DFT results

r2SCAN gives a defect pair of the H interstitial and the N interstitial in Si (charge 0, C1 symmetry, local vibrational mode: the 4th highest of 4) (remark: the structure may be metastable in r2SCAN) a share of the mode's kinetic energy (on a Si 1.71 Å from the defect's N) of 0.34, a share of the mode's kinetic energy (on a Si 1.70 Å from the defect's N) of 0.34, a share of the mode's kinetic energy (on the defect's N) of 0.27 and an angle of the motion from a ⟨110⟩ direction (for the defect's N) of 5 degrees.
transition-state theory on rev-vdW-DF2//r2SCAN+rVV10 predicts that the reaction O-H* + Ru(C6H6)(chd) → O-Ru(C6H6)(chd·H)* (Ru(C6H6)(chd) = (benzene)(1,3-cyclohexadiene)ruthenium) at a full inhibitor layer of acetic acid (bound by AcOH + OH* → C2H3O2* + H2O; 0.7 per nm²) on methylated amorphous SiO2 (a model of SiOCH), with 2.8 Si-CH3 and 1.4 OH per nm² (1.45 nm² cell, gas at 10 Pa) (remark: not checked against measurements; a spectator ligand has slipped on or left its metal; from a constrained structure, not a true saddle; one patch of a glass that a learned potential made; the slab may have a lower form; with estimated vibrations) has a Arrhenius activation energy of the reaction from the adsorbed state (250 °C) of 2.12 eV, a log10 of the rate constant of the reaction from the adsorbed state in s⁻¹ (250 °C) of -8.9, a log10 of the reverse rate constant in s⁻¹ (250 °C) of 5.4 and a log10 of the forward rate per site in s⁻¹, ignoring the reverse reaction (250 °C) of -18.5.
ωB97M-V//ωB97X-D3(BJ) predicts that the gas-phase dissociative electron attachment e⁻ + LaCl3(AsH3) → LaCl2(AsH3) + Cl⁻ (remark: not checked against measurements) has a thermochemical threshold energy at 0 K of 1.99 eV.
r2SCAN-D4//PBE0-D3(BJ) gives the gas-phase reaction ScCl3(OH2) → ScCl3 + H2O (remark: not checked against measurements) a bond dissociation enthalpy at 298 K of 120.1 kJ/mol.
HSE06 (relaxed in HSE06) predicts that interstitial F in a-InGaZnO4 cooled at a rate of 3 K ps⁻¹ (at a site where it rests at charge -1 as a fluoride ion, with F bonded to Zn at 2.09 Å, Ga at 2.13 Å, In at 2.32 Å, Fermi level at the conduction band minimum, against ½F2) (remark: a learned potential made the glass; not checked against measurements; one site in one model) has a formation energy (charge -1) of -3.00 eV.
r2SCAN+rVV10 predicts that an O atom (bonded to O, and to Si of the surface) of intact adsorbed O3 on non-crystalline Si3N4 functionalized with NH2 at 4.3 groups/nm² and NH at 4.3 groups/nm² (coverage 0.86 per nm²) (remark: one small patch, and a learned potential made the glass; the surface is metastable, as it has a lower form; at best metastable, as a reacted form is lower) has a bond length O-O of 1.39 Å, a bond length O-Si (to the surface) of 1.79 Å and a height above the adsorbate-free surface's top heavy atom of -0.3 Å.
RPBE predicts that RuAl (Pm-3m, no. 221) (in shear on (123) along [-1-11], other stresses relaxed) (remark: not checked against measurements; in r2SCAN an instability sets in before the peak) has an engineering shear strain at the peak stress of 22.9 %.
transition-state theory on HSE06-D3(BJ)//r2SCAN+rVV10 gives the ligand transfer F* + HCl → Cl* + HF, which hands Cl to a top Al atom (originally bonded to 5 F) on alpha-AlF3(11-20) (1.39 nm² cell) (remark: r2SCAN+rVV10 missed its lab check on barriers; a lower path may exist; the products lie above the transition state) a log10 of the rate of crossing the barrier in s⁻¹ (from the gas at 1 Torr, per free site, 350 °C) of 4.5, a log10 of the rate constant of crossing the barrier in s⁻¹ (from the adsorbed state, 150 °C) of 7.8, a log10 of the rate constant of crossing the barrier in s⁻¹ (from the adsorbed state, 250 °C) of 8.8 and a log10 of the rate constant of crossing the barrier in s⁻¹ (from the adsorbed state, 350 °C) of 9.5.
ωB97M-V//ωB97X-D3(BJ) gives gaseous ZnCl2(CO) (name: carbonyldichlorozinc) a change in the cation's energy on relaxing from the neutral's geometry of -0.75 eV and a change in the anion's energy on relaxing from the neutral's geometry of -1.23 eV.
CCSD(T)//ωB97X-D3(BJ) gives gaseous SF4Cl (name: chlorotetrafluorosulfur) an adiabatic ionization energy of 9.24 eV and an adiabatic electron affinity of 4.33 eV.
ωB97M-V//ωB97X-D3(BJ) predicts that gaseous CoF(CO)2⁻ (anion of: dicarbonylfluorocobalt) (remark: spin-contaminated) has a ground-state spin multiplicity of 2.
ωB97M-V//ωB97X-D3(BJ) gives gaseous MoOS2 (name: oxodisulfidomolybdenum) a Mo 4d share of the extra electron's orbital in the relaxed anion of 65 %, a Mo 5s share of the extra electron's orbital in the relaxed anion of 17 %, a S 3p share of the extra electron's orbital in the relaxed anion of 10 %, a O 2p share of the extra electron's orbital in the relaxed anion of 5 % and a root-mean-square radius of the extra electron's orbital in the relaxed anion of 1.5 Å.